Simulation summary

Calculations on TaVB4 [Immm] with r2SCAN yield a magnitude of the V quadrupole coupling constant of 2.15 MHz, a highest-frequency V NQR line of 0.449 MHz, a Vzz at the B nucleus of 0.27 ×10²¹ V/m², a B-site field-gradient asymmetry parameter of 0.30, a magnitude of the B quadrupole coupling constant of 0.265 MHz and a highest-frequency B NQR line of 0.134 MHz.